First-principles data

According to PBE0-D3(BJ)//ωB97X-D3(BJ), the gas-phase reaction between OsO4 and HI yielding the addition product OsO3(OH)I (remark: not checked against measurements) has an activation enthalpy at 298 K (from separated reactants, singlet path) of 69.0 kJ/mol.
According to PBE0-D3(BJ)//ωB97X-D3(BJ), the gas-phase silylation Sc(Me-amd)Cp2 + Si2H6 → Sc(SiH3)Cp2 + SiH3N(C(CH3)(NCH3))(CH3) (Me-amd: N,N'-dimethylacetamidinate) (remark: not checked against measurements; the saddle lies below the separated products; part of the path wasn't followed, so the barrier may be higher) has an activation enthalpy at 298 K (from separated reactants, singlet path) of 75.9 kJ/mol.
According to r2SCAN-D4//ωB97X-D3(BJ), the gas-phase abstraction reaction of H atoms with CoH(PF3)4 to give Co(PF3)4 and H2 (remark: the same calculation in ωB97M-V missed its lab check on activation energies; part of the path wasn't followed, so the barrier may be higher) has an activation enthalpy at 298 K (from separated reactants, doublet path) of -61.8 kJ/mol.
According to PBE0-D3(BJ)//ωB97X-D3(BJ), the gas-phase oxidative addition CuCp + CH3CH2I → Cu(C2H5)CpI (remark: the same calculation in ωB97M-V missed its lab check on activation energies; backside and radical paths weren't searched) has an activation enthalpy at 298 K (from separated reactants, singlet path) of -48.9 kJ/mol.
At the CCSD(T)//ωB97X-D3(BJ) level, the gas-phase abstraction reaction of O atoms with AlH(CH3)2 to give AlH(CH2)(CH3) and OH (remark: the same calculation in ωB97M-V missed its lab check on activation energies; the saddle lies below the separated products) shows an activation enthalpy at 298 K (from separated reactants, triplet path) of -100.3 kJ/mol.
According to PBE0-D3(BJ)//ωB97X-D3(BJ), ZrCl4 + CH3CH(CH3)OH → Zr(CH3CH(CH3)O)Cl3 + HCl (protonolysis, gas phase) (remark: the same calculation in ωB97M-V missed its lab check on activation energies; the saddle lies below the separated products) has an activation enthalpy at 298 K (from separated reactants, singlet path) of -9.8 kJ/mol.
According to CCSD(T)//ωB97X-D3(BJ), the gas-phase ligand exchange SiH2I2 + BCl3 → SiHClI2 + BHCl2 (remark: not checked against measurements; its basis overbinds saddles with such heavy atoms, so the barrier is probably too low) has an activation enthalpy at 298 K (from separated reactants, singlet path) of 94.1 kJ/mol.
At the r2SCAN-D4//ωB97X-D3(BJ) level, the ligand redistribution GeCl4(g) + Ga(CH3)3(g) → GeCl3CH3(g) + Ga(CH3)2Cl(g) (remark: not checked against measurements) shows an activation enthalpy at 298 K (from separated reactants, singlet path) of 65.5 kJ/mol.